First-principles data

## interstitial H in amorphous In-Ga-Zn oxide (In:Ga:Zn = 1:2:1), 171-atom sample no. 3
DD-PBE0 + transition-state theory with r2SCAN prefactors results
remark: a learned potential made the glass; the activation energy is too high, to judge by measurements
log10 of the defect diffusivity in cm²/s, charge +1, 100 °C: -17.7
log10 of the defect diffusivity in cm²/s, charge +1, 200 °C: -14.1
log10 of the defect diffusivity in cm²/s, charge +1, 300 °C: -11.9

## corundum (alumina), C substituting for O neighboring Mg substituting for Al, charge -1, spin 1, about C1 symmetry, nucleus: O with 4 Al at 1.85 to 2.00 Å, 2.66 Å from the atom with the most spin
HSE06 hybrid DFT results
integrated p spin density inside the atomic PAW sphere: 0.032 electrons

## amorphous In-Ga-Zn-O (In:Ga:Zn = 3:1:1), O atom (bonded to 2 In and 1 Ga; 3.36 Å from the defect) at an O vacancy with one H 2.2 Å away (charge -1; as H on metal; the missing O was bonded to 4 In; the metals nearest to the vacant site are In at 1.8 Å, In at 2.0 Å, In at 2.4 Å, In at 2.6 Å and In at 3.7 Å)
LAK on r2SCAN geometries results
remark: such values missed their lab check; a learned potential made the glass; it may ionize in a larger cell; metals trap two of the electrons, and in HSE06 such forms are almost never as stable as charge +1
¹⁷O NMR quadrupolar coupling parameter C_Q: 4.80 MHz

## zircon-type hafnium silicate, F substituting for O neighboring a vacancy on the O sublattice, C1-symmetric defect with net charge +3
HSE06 at r2SCAN's lattice results
shortest F–Hf bond length at the defect: 2.077 angstrom

## pristine (101̄0) facet of β-phase Si₃N₄, surface N atom (bonded to 2 Si, and to Hf of the adsorbate; level with the adsorbate-free surface's top heavy atom) beside reacted Hf(NMe2)4 (split into C6H17HfN3 (on N and Si), H (on N) and C2H6N (on Si)), coverage = 0.76/nm2
r2SCAN ΔSCF on r2SCAN+rVV10 geometries results
remark: its lab check passed, but had no case like this; other products may be lower
N 1s binding energy (referenced to the vacuum level of the adsorbate-free surface, calibrated to one measured line): 402.62 eV
ΔE_B(N 1s) relative to the substrate line: -0.89 eV
ΔBE_initial(N 1s) vs. substrate peak: -0.60 eV
final-state (screening) contribution to the N 1s binding energy shift from the substrate line: -0.29 eV

## hydroxylated (111)-oriented slab of bixbyite Y₂O₃ with 3.1 bridged OH groups per nm², C atom (in C2H6In; bonded to 3 H and In; C-In 2.18 Å) of the adsorbed product of the step O-H* + InMe3 → O-InMe2* + CH4, coverage = 0.52/nm2
r2SCAN+rVV10 results
remark: the product may have lower forms
bond length d(C-H): 1.09 angstrom
height h above the top non-H atom of the adsorbate-free slab: 2.5 angstrom

## amorphous In-Ga-Zn-O (In:Ga:Zn = 5:1:6), Zn atom (bonded to 5 O; to 4 O without the defect; 3.99 Å from the defect) at an O vacancy holding one H (charge +1; as H on metal; the missing O was bonded to 2 In and 1 Ga; nearest metals Ga at 1.8 Å, In at 2.5 Å, In at 2.5 Å, Zn at 3.2 Å and In at 3.6 Å)
LAK on r2SCAN geometries results
remark: such values missed their lab check; a learned potential made the glass
⁶⁷Zn C_Q: -11.6 MHz

## hafnium oxide (HfO₂) (Pca2₁, no. 29), N substituting for O neighboring N substituting for O, ground-state configuration in each charge state
DD-r2SCAN results
remark: the spin is unsure; a doubtful electronic state; not checked against measurements
V_rel (q = +2, E_F = VBM): 7.0 Å³
relaxation volume in charge state +2 with the Fermi level at the conduction band minimum: 10.6 Å³
linear strain dependence of the formation energy under in-plane biaxial tension on (001), defect charge +2, Fermi level pinned at the valence band edge: -99 meV/%
dE^f/dε under [100] uniaxial tension, charge state +2, E_F = E_V: -20 meV/%

## aluminum nitride (AlN), Ca substituting for Al neighboring Zr substituting for Al, ground-state configuration in each charge state
DD-r2SCAN results
remark: not checked against measurements
lowest eigenvalue of the elastic dipole tensor in charge state -1, with the Fermi level at the VBM (positive for lattice expansion): 13.8 eV
median eigenvalue of P_ij for q = -1 and E_F = E_v (positive = lattice expansion): 39.0 eV
largest principal value of the elastic dipole tensor in charge state -1 with the Fermi level at the VBM (positive for lattice expansion): 41.9 eV

## atomic F adsorbed on Si-terminated MnP-type RhSi(011) (axes b < a < c) precovered with 7.6 F per nm², periodic surface cell of 1.58 square nanometres
r2SCAN+rVV10//rev-vdW-DF2 results
remark: the same calculation in rev-vdW-DF2 missed its lab check on clean surfaces; the surface itself rearranges; the layer rearranges into a higher form than its reference, and a lower one may exist; an adsorbed state may be short-lived; the search may have missed a lower arrangement of the layer
adsorption energy E_ads (negative = bound): -4.94 eV
adsorption energy penalty vs. the clean surface (positive = weaker binding): 0.47 eV

## the gas-phase dissociative ionization e⁻ + Sc(SMe)3 → Sc(SMe)2⁺ + SMe + 2 e⁻
r2SCAN-D4//ωB97X-D3(BJ) results
remark: not checked against measurements
thermodynamic energy threshold E_thr at 0 K: 9.67 eV

## otherwise Cl-covered Si(001)-2×1, band of the Si-Cl stretch of Cl bonded to Si (one mode per cell) at the reacting site after the step SiHCl3(g) → SiHCl2* + Cl* (at the two atoms of one dimer (bare Si and bare Si)), 2.4 nm² cell
r2SCAN+rVV10 results
remark: not checked against measurements; the product may have lower forms
infrared intensity per cell for polarization perpendicular to the surface: 0.8 km/mol

## Rh_i in amorphous HfAl₂O₅, energetically preferred site of each cell, arithmetic mean over cells
HSE06 on r2SCAN geometries results
remark: not checked against measurements; a learned potential made the glass
(+3/+2) level relative to the valence band maximum: 1.82 eV
(+2/+1) level relative to the valence band maximum: 2.39 eV
(+1/0) level relative to the valence band maximum: 3.75 eV
(0/−1) level relative to the valence band maximum: 4.04 eV

## ligand redistribution GeCl₄(g) + GeH₄(g) → GeHCl₃(g) + GeH₃Cl(g)
PW6B95-D3(BJ)//ωB97X-D3(BJ) results
remark: not checked against measurements
ΔH‡(298 K) relative to separated reactants on the singlet surface: 172.7 kJ/mol

## bare Mo(110) surface, band of the bend of SiH bonded to four Mo (the higher in wavenumber of 2 such; one mode per cell) at the reacting site before the step SiH2* → SiH* + H* (earlier: SiH4 dissociates at its bond to H, then the fragment gives H to the face), slab model with a cell area of 1.1 nm²
rev-vdW-DF2 results
remark: not checked against measurements
infrared intensity per cell for polarization perpendicular to the surface: 2.4 km/mol

## C diffusion along the Ru(0001)/N-terminated TiN(111) coincidence interface, 16:13 supercell match, relative rotation 13.9°, with the strain (0.3% and 0.3%) applied to TiN
GGA-PBEsol results
remark: the same calculation in r2SCAN missed its lab check; an idealized interface
energy of C in the substitutional position above its ground-state configuration there: 0.41 eV
energy difference between interstitial C and the most stable state of C there: 0.00 eV

## a-In-Ga-O (cation ratio In:Ga = 3:1), In atom (bonded to 6 O; 2.82 Å from the defect) at an O vacancy with one H 2.3 Å away (charge -1; as H on metal; the missing O was bonded to 4 In; the metals nearest to the vacant site are Ga at 1.6 Å, In at 2.2 Å, In at 2.3 Å, In at 2.6 Å and In at 3.7 Å)
r2SCAN meta-GGA results
remark: not checked against measurements; a learned potential made the glass; it may ionize in a larger cell; metals trap two of the electrons, and in HSE06 such forms are almost never as stable as charge +1; without the cell's charged background, about 0.2 eV higher per unit of positive charge; with the core hole its sign may differ
In 1s binding energy shift without final-state effects, relative to the In average in the defect-free film: -0.67 eV
In 1s binding energy shift in the initial-state approximation, relative to the same atom without the defect: 0.12 eV

## a-Ga-Zn-O (cation ratio Ga:Zn = 1:2), O atom (bonded to 2 Ga and 1 Zn; 3.29 Å from the defect) at interstitial H (charge -1; as H on metal; nearest metals Zn at 1.6 Å, Zn at 2.0 Å, Zn at 2.7 Å, Zn at 2.9 Å and Zn at 3.0 Å)
r2SCAN meta-GGA results
remark: such values missed their lab check; a learned potential made the glass; usually not the lowest form at this charge; includes a lasting rearrangement of the glass
¹⁷O NMR quadrupolar coupling parameter C_Q: 3.97 MHz
quadrupolar asymmetry: 0.53

## atomistic model 2 of SiO₂ on the (001) surface of silicon, Si atom (bonded to 3 O at 1.61 to 1.65 Å and 1 Si at 2.49 Å; 1.2 Å from the defect's centre; 5.6 Å into the amorphous SiO2 from the other interface) at an O vacancy (charge 0; 5.2 Å into the amorphous SiO2 from the interface) in a stack
r2SCAN ΔSCF on HSE06 geometries results
remark: atoms' shifts narrowly missed their lab check; one small model of the interface; the frozen core made Si's shifts 12% too large in test molecules; includes this model's interface dipole
binding-energy shift of the Si 2p photoemission line from its mean position in the defect-free Si interior: 3.68 eV

## reaction TiCpCl2* → TiCl2* + (Cp)* on Si-terminated TiSi(210) (axes b < c < a)
optB88-vdW//rev-vdW-DF2 results
remark: the same calculation in rev-vdW-DF2 missed its lab check; DFT didn't follow the whole path
transition-state energy relative to the adsorbed reactant: 1.08 eV

## ordered Ga₀.₈₇₅Al₀.₁₂₅As (F4̄3m, no. 216), Cd substituting for Ga, ordered alloy, 24g, As×4 at 2.46 Å on average
HSE06 hybrid DFT results
remark: not checked against measurements
maximum stable charge state: 0.00 e
lowest value of q among the stable charge states: -1 e

## low-cristobalite SiO₂(101) carrying 4.9 single (Q³) SiOH groups per 100 Å², reaction Ga-O-H* + Zr(NMe2)4 → Ga-O-Zr(NMe2)3* + HNMe2 (next cycle's ligand exchange; following O-H* + GaMe3 → O-GaMe2* + CH4 and then O-GaMe2* + H2O → O-GaMe(OH)* + CH4 and then O-GaMe(OH)* + H2O → O-Ga(OH)2* + CH4; the grafted Ga is bonded to one O and one OH of the surface), computational cell spanning 1.63 nm^2
transition-state theory on RPBE//r2SCAN+rVV10 results
remark: r2SCAN+rVV10 missed its lab check on barriers; a lower path may exist; other bonds change too; the starting surface has a lower form
log10(k/s⁻¹) from the adsorbed state at 100 °C: 8.7
log10(k/s⁻¹) from the adsorbed state at 200 °C: 9.7
log10(k/s⁻¹) from the adsorbed state at 300 °C: 10.3
log10(k/s⁻¹) from the adsorbed state at 400 °C: 10.7

## bixbyite In2O3 (Ia-3), Co on In's site, on the In site with 6 O neighbours at a mean 2.18 Å, net spin 1 μB at charge +1 and 2 μB at charge 0, in a metastable form at charge 0
HISS results
remark: a lower electronic state was found; such values missed their lab check
FWHM at 0 K of the luminescence from electron capture by a centre of charge +1: 0.51 eV

## zirconium nitride (ZrN) (Fm3̄m, no. 225), (110) cleavage, cleaved between atomic layers 1.62 Å apart, each surface terminated by both Zr and N
r2SCAN meta-GGA results
remark: r2SCAN probably overstates the clean faces' magnetism
maximum atomic moment m_max at a rigid cleavage opening of 1.9 Å: 0.17 μ_B
maximum atomic moment m_max at a rigid cleavage opening of 2.6 Å: 0.22 μ_B
maximum atomic moment m_max at a rigid cleavage opening of 3.6 Å: 0.24 μ_B
largest local moment μ_max in the unrelaxed, widely separated halves: 0.25 μ_B

## aqueous-phase process [Mn(H₂O)₆]³⁺ + C₆H₅O₇³⁻ → [Mn(C₆H₅O₇)(H₂O)₃] + 3 H₂O, ligand, in any protonation state: citrate
PBE0-D3(BJ)/SMD//B3LYP-D4 with 12 explicit outer waters results
remark: the same calculation in ωB97M-V/SMD missed its lab check; the method's mean absolute error on like measurements is 3.3 log units
lg K for complex formation at 25 °C: 23.9

## monoclinic gallium oxide, N substituting for O neighboring S substituting for O, charge +1, on the O site with 3 Ga at 1.84 to 1.94 Å, atom: Ga with 5 O at 1.88 to 2.19 Å and 1 S at 2.31 Å, 2.3 Å from the defect
PBEsol ΔSCF on r2SCAN geometries results
remark: such values missed their lab check, which had only other elements
ΔE_B(Ga 2p) relative to the same site in the perfect lattice: 0.52 eV
Ga 2p XPS chemical shift vs. the mean of all gallium sites in the defect-free crystal: 0.45 eV

## a 5-layer stack of H-MoTe2 in AbA BcB AbA CaC AbA stacking, sites lettered from the bottom, anions in capitals
rev-vdW-DF2 results
remark: not checked against measurements; sensitive to the choice of valence shells
vdW gap d_vdW between layers 1 and 2 from the bottom (atomic plane to atomic plane): 3.441 angstrom
vdW gap d_vdW between layers 2 and 3 from the bottom (atomic plane to atomic plane): 3.443 angstrom
vdW gap d_vdW between layers 3 and 4 from the bottom (atomic plane to atomic plane): 3.444 angstrom
vdW gap d_vdW between layers 4 and 5 from the bottom (atomic plane to atomic plane): 3.444 angstrom

## the reaction RuCl2(CO)3* + Al* → RuCl(CO)3* + AlCl* on Al/Ru-terminated RuAl(110)
harmonic transition-state theory on RPBE//rev-vdW-DF2 results
log₁₀(k_1/s⁻¹), forward step, per site with θ = 1 for each adsorbed reactant, T = 200 °C: 8.7
log₁₀(k_1/s⁻¹), forward step, per site with θ = 1 for each adsorbed reactant, T = 300 °C: 9.4
log₁₀(k_1/s⁻¹), forward step, per site with θ = 1 for each adsorbed reactant, T = 400 °C: 10.0
common logarithm of the rate constant of the back reaction in s⁻¹ per site, at 300 °C and unit coverages: -1.3

## surface reaction SiH₃OC(CH₃)(CHC(CH₃)(O))_ads → acac_ads + SiH₃_ads on Ru(101̄1), acac: acetylacetonate
rev-vdW-DF2 results
remark: not checked against measurements; a lower, chelated state may have been missed
energy change of the surface reaction, each species adsorbed on its own: -3.63 eV

## osmium monosilicide (OsSi) (Pm3̄m, no. 221), unsupported nanowire of diameter 1.52 nm with its axis along [100], made, 42-atom Os₂₁Si₂₁ repeat unit, axial transport at 300 K
RPBE on rescaled r2SCAN geometries results
remark: not checked against measurements
ballistic electrical conductance for a chemical potential shift of -0.2 eV: 16.3 G₀
ballistic electrical conductance for a chemical potential shift of -0.1 eV: 14.9 G₀
ballistic electrical conductance for a chemical potential shift of +0.1 eV: 12.9 G₀
ballistic electrical conductance for a chemical potential shift of +0.2 eV: 13.6 G₀

## Si(OSiH₃)(OH)₂–CH₃ + NH₂O⁻(aq) (Si–C cleavage, low-k SiCOH cluster model), 3 additional explicit water molecules, 1 M etchant, associative mechanism
r2SCAN-D4/SMD//B3LYP-D4 results
remark: this method missed its lab check
G_rel of the reactant complex (RC) at 25 °C, with the infinitely separated reactants set to zero: -25.2 kJ/mol
ΔG_TS1 relative to the sum of the isolated reactants (Si–O bond making, T = 25 °C): 22.9 kJ/mol
ΔG of the adduct intermediate with respect to the separate reactants at 25 °C: 12.3 kJ/mol
Gibbs energy of the Si–C cleavage/H-transfer transition state (TS2) at 25 °C measured from the reactants at infinite separation: 123.6 kJ/mol
Gibbs free energy of the product complex relative to the separated reactants at 25 °C: -99.3 kJ/mol

## HI on Cl/Rh(111) at an Cl precoverage of 6.0 atoms/nm², periodic surface cell of 1.01 square nanometres
rev-vdW-DF2 results
remark: this method missed its lab check on clean surfaces; an adsorbed state may be short-lived
adsorption energy penalty vs. the clean surface (positive = weaker binding): -0.03 eV